First-principles data

We ran r2SCAN on Li2PdSi (No. 166) and found that its ρ_ph(300 K) along the best-conducting direction (r2SCAN, SOC-corrected where applicable) is 12.32 μΩ-cm. We ran r2SCAN on Ti3Mo4C7 (No. 160) and found that its ρ_ph(300 K) along the best-conducting direction (r2SCAN, SOC-corrected where applicable) is 22.04 μΩ-cm. When Nb5TcNi2B6 (No. 8) is calculated with r2SCAN, the ρ_ph(300 K) along the best-conducting direction (r2SCAN, SOC-corrected where applicable) is 48.73 μΩ-cm. When Ba5Pd4Cu4 (R-3m) (spin-orbit: if heavy) is calculated with r2SCAN, the ρ_ph(300 K) along the best-conducting direction (r2SCAN, SOC-corrected where applicable) is 14.52 μΩ-cm, the maximum-to-minimum directional resistivity ratio from r2SCAN with any spin-orbit coupling correction is 2.63, the Ziman resistivity ρ_e-ph at T = 77 K (r²SCAN plus SOC correction, if any) is 3.86 μΩ-cm, the d ln ρ_e-ph/dT at room temperature (r2SCAN, SOC-corrected where applicable) is 0.344 % per K, the Drude relaxation time at room temperature (r2SCAN, with any spin-orbit correction) is 22.7 fs and the ħω_p (r²SCAN) is 3.43 eV. When Zr2BS MAX phase (spin-orbit: if heavy) is calculated with r2SCAN, the ρ_ph(300 K) along the best-conducting direction (r2SCAN, SOC-corrected where applicable) is 19.60 μΩ-cm, the maximum-to-minimum directional resistivity ratio from r2SCAN with any spin-orbit coupling correction is 8.00, the Ziman resistivity ρ_e-ph at T = 77 K (r²SCAN plus SOC correction, if any) is 2.78 μΩ-cm, the d ln ρ_e-ph/dT at room temperature (r2SCAN, SOC-corrected where applicable) is 0.423 % per K, the Drude relaxation time at room temperature (r2SCAN, with any spin-orbit correction) is 10.7 fs and the unscreened plasma frequency (r2SCAN, spin-orbit corrected where applicable) is 4.07 eV. We ran r2SCAN on Sc2MgTiB4N2 (No. 160) and found that its ρ_ph(300 K) along the best-conducting direction (r2SCAN, SOC-corrected where applicable) is 22.20 μΩ-cm. We ran r2SCAN on YZrAl6 (P4/mmm) (spin-orbit: if heavy) and found that its ρ_ph(300 K) along the best-conducting direction (r2SCAN, SOC-corrected where applicable) is 11.10 μΩ-cm, its maximum-to-minimum directional resistivity ratio from r2SCAN with any spin-orbit coupling correction is 1.02, its Ziman resistivity ρ_e-ph at T = 77 K (r²SCAN plus SOC correction, if any) is 1.15 μΩ-cm, its d ln ρ_e-ph/dT at room temperature (r2SCAN, SOC-corrected where applicable) is 0.388 % per K, its Drude relaxation time at room temperature (r2SCAN, with any spin-orbit correction) is 13.6 fs and its unscreened plasma frequency (r2SCAN, spin-orbit corrected where applicable) is 5.68 eV. We ran r2SCAN on Al17P6 (No. 115) (spin-orbit: if heavy) and found that its ρ_ph(300 K) along the best-conducting direction (r2SCAN, SOC-corrected where applicable) is 15.69 μΩ-cm, its maximum-to-minimum directional resistivity ratio from r2SCAN with any spin-orbit coupling correction is 3062.54, its Ziman resistivity ρ_e-ph at T = 77 K (r²SCAN plus SOC correction, if any) is 2.71 μΩ-cm, its d ln ρ_e-ph/dT at room temperature (r2SCAN, SOC-corrected where applicable) is 0.389 % per K, its Drude relaxation time at room temperature (r2SCAN, with any spin-orbit correction) is 10.0 fs and its unscreened plasma frequency (r2SCAN, spin-orbit corrected where applicable) is 4.55 eV. We ran r2SCAN on CaCu2Si (No. 194) (spin-orbit: if heavy) and found that its ρ_ph(300 K) along the best-conducting direction (r2SCAN, SOC-corrected where applicable) is 9.21 μΩ-cm, its maximum-to-minimum directional resistivity ratio from r2SCAN with any spin-orbit coupling correction is 4.21, its Ziman resistivity ρ_e-ph at T = 77 K (r²SCAN plus SOC correction, if any) is 2.01 μΩ-cm, its d ln ρ_e-ph/dT at room temperature (r2SCAN, SOC-corrected where applicable) is 0.363 % per K, its Drude relaxation time at room temperature (r2SCAN, with any spin-orbit correction) is 13.2 fs and its unscreened plasma frequency (r2SCAN, spin-orbit corrected where applicable) is 5.48 eV. When Zr4C3O (No. 221) (spin-orbit: if heavy) is calculated with r2SCAN, the ρ_ph(300 K) along the best-conducting direction (r2SCAN, SOC-corrected where applicable) is 20.36 μΩ-cm, the maximum-to-minimum directional resistivity ratio from r2SCAN with any spin-orbit coupling correction is 1.00, the Ziman resistivity ρ_e-ph at T = 77 K (r²SCAN plus SOC correction, if any) is 1.66 μΩ-cm, the temperature coefficient of the phonon-limited resistivity at room temperature is 0.456 % per K, the Drude relaxation time at room temperature (r2SCAN, with any spin-orbit correction) is 8.9 fs and the unscreened plasma frequency (r2SCAN, spin-orbit corrected where applicable) is 5.20 eV. We ran r2SCAN on SrCaNi2H6 (Fm-3m) (spin-orbit: if heavy) and found that its ρ_ph(300 K) along the best-conducting direction (r2SCAN, SOC-corrected where applicable) is 4.54 μΩ-cm, its maximum-to-minimum directional resistivity ratio from r2SCAN with any spin-orbit coupling correction is 1.00, its Ziman resistivity ρ_e-ph at T = 77 K (r²SCAN plus SOC correction, if any) is 0.18 μΩ-cm, its temperature coefficient of the phonon-limited resistivity at room temperature is 0.737 % per K, its Drude relaxation time at room temperature (r2SCAN, with any spin-orbit correction) is 42.4 fs and its unscreened plasma frequency (r2SCAN, spin-orbit corrected where applicable) is 5.04 eV. We ran r2SCAN on Sc3Se4 (No. 166) (spin-orbit: if heavy) and found that its ρ_ph(300 K) along the best-conducting direction (r2SCAN, SOC-corrected where applicable) is 81.64 μΩ-cm, its maximum-to-minimum directional resistivity ratio from r2SCAN with any spin-orbit coupling correction is 34.49, its phonon-limited electrical resistivity at 77 K from the Ziman formula is 19.65 μΩ-cm, its d ln ρ_e-ph/dT at room temperature (r2SCAN, SOC-corrected where applicable) is 0.359 % per K, its Drude relaxation time at room temperature (r2SCAN, with any spin-orbit correction) is 7.3 fs and its unscreened plasma frequency (r2SCAN, spin-orbit corrected where applicable) is 2.35 eV. We ran r2SCAN on LiTi5C4O2 (No. 164) (spin-orbit: if heavy) and found that its ρ_ph(300 K) along the best-conducting direction (r2SCAN, SOC-corrected where applicable) is 10.41 μΩ-cm, its maximum-to-minimum directional resistivity ratio from r2SCAN with any spin-orbit coupling correction is 84.76, its Ziman resistivity ρ_e-ph at T = 77 K (r²SCAN plus SOC correction, if any) is 0.63 μΩ-cm, its temperature coefficient of the phonon-limited resistivity at room temperature is 0.529 % per K, its Drude relaxation time at room temperature (r2SCAN, with any spin-orbit correction) is 30.6 fs and its unscreened plasma frequency (r2SCAN, spin-orbit corrected where applicable) is 3.21 eV. When ScBe2C2 (P-3m1) (spin-orbit: if heavy) is calculated with r2SCAN, the ρ_ph(300 K) along the best-conducting direction (r2SCAN, SOC-corrected where applicable) is 10.73 μΩ-cm, the maximum-to-minimum directional resistivity ratio from r2SCAN with any spin-orbit coupling correction is 1.18, the phonon-limited electrical resistivity at 77 K from the Ziman formula is 0.25 μΩ-cm, the d ln ρ_e-ph/dT at room temperature (r2SCAN, SOC-corrected where applicable) is 0.586 % per K, the Drude relaxation time at room temperature (r2SCAN, with any spin-orbit correction) is 13.6 fs and the unscreened plasma frequency (r2SCAN, spin-orbit corrected where applicable) is 5.64 eV. When AlB2-type TiB2 (P6/mmm) (spin-orbit: if heavy) is calculated with r2SCAN, the ρ_ph(300 K) along the best-conducting direction (r2SCAN, SOC-corrected where applicable) is 6.21 μΩ-cm, the maximum-to-minimum directional resistivity ratio from r2SCAN with any spin-orbit coupling correction is 1.28, the Ziman resistivity ρ_e-ph at T = 77 K (r²SCAN plus SOC correction, if any) is 0.18 μΩ-cm, the d ln ρ_e-ph/dT at room temperature (r2SCAN, SOC-corrected where applicable) is 0.551 % per K, the Drude relaxation time at room temperature (r2SCAN, with any spin-orbit correction) is 51.6 fs and the unscreened plasma frequency (r2SCAN, spin-orbit corrected where applicable) is 3.76 eV. When Pd4Ag3Zn (No. 166) (spin-orbit: if heavy) is calculated with r2SCAN, the ρ_ph(300 K) along the best-conducting direction (r2SCAN, SOC-corrected where applicable) is 2.43 μΩ-cm, the maximum-to-minimum directional resistivity ratio from r2SCAN with any spin-orbit coupling correction is 1.29, the Ziman resistivity ρ_e-ph at T = 77 K (r²SCAN plus SOC correction, if any) is 0.49 μΩ-cm, the d ln ρ_e-ph/dT at room temperature (r2SCAN, SOC-corrected where applicable) is 0.354 % per K, the Drude relaxation time at room temperature (r2SCAN, with any spin-orbit correction) is 39.2 fs and the unscreened plasma frequency (r2SCAN, spin-orbit corrected where applicable) is 6.60 eV. We ran r2SCAN on ScZrN (No. 187) and found that its ρ_ph(300 K) along the best-conducting direction (r2SCAN, SOC-corrected where applicable) is 36.27 μΩ-cm. When Sc2TcCu (No. 225) (spin-orbit: if heavy) is calculated with r2SCAN, the ρ_ph(300 K) along the best-conducting direction (r2SCAN, SOC-corrected where applicable) is 11.53 μΩ-cm, the maximum-to-minimum directional resistivity ratio from r2SCAN with any spin-orbit coupling correction is 1.00, the phonon-limited electrical resistivity at 77 K from the Ziman formula is 1.58 μΩ-cm, the d ln ρ_e-ph/dT at room temperature (r2SCAN, SOC-corrected where applicable) is 0.371 % per K, the Drude relaxation time at room temperature (r2SCAN, with any spin-orbit correction) is 21.7 fs and the unscreened plasma frequency (r2SCAN, spin-orbit corrected where applicable) is 4.42 eV. We ran r2SCAN on ScCoB2 (No. 62) (spin-orbit: if heavy) and found that its ρ_ph(300 K) along the best-conducting direction (r2SCAN, SOC-corrected where applicable) is 41.34 μΩ-cm, its maximum-to-minimum directional resistivity ratio from r2SCAN with any spin-orbit coupling correction is 2.09, its Ziman resistivity ρ_e-ph at T = 77 K (r²SCAN plus SOC correction, if any) is 4.32 μΩ-cm, its d ln ρ_e-ph/dT at room temperature (r2SCAN, SOC-corrected where applicable) is 0.437 % per K, its Drude relaxation time at room temperature is 26.1 fs and its ħω_p (r²SCAN) is 1.82 eV. When Pd5Cu2In2 (No. 136) (spin-orbit: if heavy) is calculated with r2SCAN, the ρ_ph(300 K) along the best-conducting direction (r2SCAN, SOC-corrected where applicable) is 5.03 μΩ-cm, the maximum-to-minimum directional resistivity ratio from r2SCAN with any spin-orbit coupling correction is 1.49, the Ziman resistivity ρ_e-ph at T = 77 K (r²SCAN plus SOC correction, if any) is 1.17 μΩ-cm, the d ln ρ_e-ph/dT at room temperature (r2SCAN, SOC-corrected where applicable) is 0.352 % per K, the Drude relaxation time at room temperature is 26.7 fs and the ħω_p (r²SCAN) is 5.33 eV. We ran r2SCAN on BaCu (P63/mmc) (spin-orbit: if heavy) and found that its ρ_ph(300 K) along the best-conducting direction (r2SCAN, SOC-corrected where applicable) is 31.49 μΩ-cm, its maximum-to-minimum directional resistivity ratio from r2SCAN with any spin-orbit coupling correction is 1.06, its Ziman resistivity ρ_e-ph at T = 77 K (r²SCAN plus SOC correction, if any) is 6.84 μΩ-cm, its d ln ρ_e-ph/dT at room temperature (r2SCAN, SOC-corrected where applicable) is 0.343 % per K, its Drude relaxation time at room temperature (r2SCAN, with any spin-orbit correction) is 21.2 fs and its ħω_p (r²SCAN) is 2.68 eV. When Zr2ZnSi2As2 (P-4m2) (spin-orbit: if heavy) is calculated with r2SCAN, the ρ_ph(300 K) along the best-conducting direction (r2SCAN, SOC-corrected where applicable) is 16.11 μΩ-cm, the maximum-to-minimum directional resistivity ratio from r2SCAN with any spin-orbit coupling correction is 5.08, the Ziman resistivity ρ_e-ph at T = 77 K (r²SCAN plus SOC correction, if any) is 2.05 μΩ-cm, the d ln ρ_e-ph/dT at room temperature (r2SCAN, SOC-corrected where applicable) is 0.403 % per K, the Drude relaxation time at room temperature (r2SCAN, with any spin-orbit correction) is 21.2 fs and the unscreened plasma frequency (r2SCAN, spin-orbit corrected where applicable) is 3.23 eV. When Mg2B2N (No. 166) (spin-orbit: if heavy) is calculated with r2SCAN, the ρ_ph(300 K) along the best-conducting direction (r2SCAN, SOC-corrected where applicable) is 13.13 μΩ-cm, the maximum-to-minimum directional resistivity ratio from r2SCAN with any spin-orbit coupling correction is 1.70, the Ziman resistivity ρ_e-ph at T = 77 K (r²SCAN plus SOC correction, if any) is 0.67 μΩ-cm, the temperature coefficient of the phonon-limited resistivity at room temperature is 0.538 % per K, the Drude relaxation time at room temperature (r2SCAN, with any spin-orbit correction) is 8.7 fs and the unscreened plasma frequency (r2SCAN, spin-orbit corrected where applicable) is 5.57 eV. We ran r2SCAN on Mo and found that its ρ_ph(300 K) along the best-conducting direction (r2SCAN, SOC-corrected where applicable) is 5.47 μΩ-cm. When Mg2Al2B6O (No. 166) (spin-orbit: if heavy) is calculated with r2SCAN, the ρ_ph(300 K) along the best-conducting direction (r2SCAN, SOC-corrected where applicable) is 2.60 μΩ-cm, the maximum-to-minimum directional resistivity ratio from r2SCAN with any spin-orbit coupling correction is 148.87, the phonon-limited electrical resistivity at 77 K from the Ziman formula is 0.10 μΩ-cm, the d ln ρ_e-ph/dT at room temperature (r2SCAN, SOC-corrected where applicable) is 0.625 % per K, the Drude relaxation time at room temperature (r2SCAN, with any spin-orbit correction) is 52.4 fs and the unscreened plasma frequency (r2SCAN, spin-orbit corrected where applicable) is 4.90 eV. We ran r2SCAN on Zr2CN (R-3m) (spin-orbit: if heavy) and found that its ρ_ph(300 K) along the best-conducting direction (r2SCAN, SOC-corrected where applicable) is 12.59 μΩ-cm, its maximum-to-minimum directional resistivity ratio from r2SCAN with any spin-orbit coupling correction is 1.04, its Ziman resistivity ρ_e-ph at T = 77 K (r²SCAN plus SOC correction, if any) is 0.80 μΩ-cm, its temperature coefficient of the phonon-limited resistivity at room temperature is 0.475 % per K, its Drude relaxation time at room temperature (r2SCAN, with any spin-orbit correction) is 8.9 fs and its unscreened plasma frequency (r2SCAN, spin-orbit corrected where applicable) is 6.55 eV. We ran r2SCAN on VMo7 (No. 123) and found that its ρ_ph(300 K) along the best-conducting direction (r2SCAN, SOC-corrected where applicable) is 6.32 μΩ-cm. When ZrTi2GeN (No. 63) (spin-orbit: if heavy) is calculated with r2SCAN, the ρ_ph(300 K) along the best-conducting direction (r2SCAN, SOC-corrected where applicable) is 14.29 μΩ-cm, the maximum-to-minimum directional resistivity ratio from r2SCAN with any spin-orbit coupling correction is 4.51, the Ziman resistivity ρ_e-ph at T = 77 K (r²SCAN plus SOC correction, if any) is 2.61 μΩ-cm, the d ln ρ_e-ph/dT at room temperature (r2SCAN, SOC-corrected where applicable) is 0.405 % per K, the Drude relaxation time at room temperature (r2SCAN, with any spin-orbit correction) is 15.9 fs and the unscreened plasma frequency (r2SCAN, spin-orbit corrected where applicable) is 3.31 eV. We ran r2SCAN on Ti4BCS2 (No. 164) (spin-orbit: if heavy) and found that its ρ_ph(300 K) along the best-conducting direction (r2SCAN, SOC-corrected where applicable) is 24.02 μΩ-cm, its maximum-to-minimum directional resistivity ratio from r2SCAN with any spin-orbit coupling correction is 2.07, its phonon-limited electrical resistivity at 77 K from the Ziman formula is 1.63 μΩ-cm, its d ln ρ_e-ph/dT at room temperature (r2SCAN, SOC-corrected where applicable) is 0.460 % per K, its Drude relaxation time at room temperature (r2SCAN, with any spin-orbit correction) is 16.5 fs and its unscreened plasma frequency (r2SCAN, spin-orbit corrected where applicable) is 3.19 eV. We ran r2SCAN on Ti2AlC (No. 166) and found that its ρ_ph(300 K) along the best-conducting direction (r2SCAN, SOC-corrected where applicable) is 10.64 μΩ-cm. When Li2ZnGa (No. 216) (spin-orbit: if heavy) is calculated with r2SCAN, the ρ_ph(300 K) along the best-conducting direction (r2SCAN, SOC-corrected where applicable) is 7.06 μΩ-cm, the maximum-to-minimum directional resistivity ratio from r2SCAN with any spin-orbit coupling correction is 1.00, the Ziman resistivity ρ_e-ph at T = 77 K (r²SCAN plus SOC correction, if any) is 0.98 μΩ-cm, the d ln ρ_e-ph/dT at room temperature (r2SCAN, SOC-corrected where applicable) is 0.382 % per K, the Drude relaxation time at room temperature (r2SCAN, with any spin-orbit correction) is 12.7 fs and the unscreened plasma frequency (r2SCAN, spin-orbit corrected where applicable) is 7.39 eV. We ran r2SCAN on ZrTi4C5 (No. 166) and found that its ρ_ph(300 K) along the best-conducting direction (r2SCAN, SOC-corrected where applicable) is 16.03 μΩ-cm.